DFT results

monoclinic HfO2, S at the O position next to interstitial H
functional: HSE06
remark: a level of S_O–H_i may be missing; shallow levels aren't counted
most negative thermodynamically stable charge state: -1 e

InGaZnO4 [#10], Hf at the In position next to interstitial F, an ordered alloy
functional: HSE06
remark: Hf_In–F_i can rearrange into a lower defect; shallow levels aren't counted
most negative thermodynamically stable charge state: 0 e